{"formula": "HfRu2B2", "sg": "I4/mmm", "xc": "r2SCAN", "DOS near EF (about ±0.2 eV) [states/eV per atom]": 0.573}
{"formula": "La2ScY", "sg": "Pmmm, no. 47", "xc": "MS0", "remark": "doubtful: it relaxed to a cell whose proportions differ from the given one's by over 8%", "DOS near EF (about ±0.2 eV) [states/eV per atom]": 1.143, "average Fermi velocity [10⁵ m/s]": 3.166}